formula; system; method; remark; E_seg relative to a substitutional site in bulk Ru (negative if bound) [eV]
(21-31) twin boundary in hcp Ru with Ta solute; substituting for Ru 1.6 Å from the boundary plane, one solute atom per 0.93 nm²; DFT-r2SCAN; this method missed its lab check; -0.49